{"formula": "delta-TaN", "xc": "B3LYP", "formation enthalpy [eV atom⁻¹]": -0.78, "observed": "TaN (hexagonal): formation enthalpy -1.308 eV/atom"}
{"formula": "gupeiite (Fe₃Si)", "xc": "r²SCAN", "sound velocity, longitudinal [km s⁻¹]": 5.73, "transverse sound velocity [km s⁻¹]": 2.60, "Debye temperature T_D [K]": 341, "observed": "Debye temperature 437 K (calorimetric)"}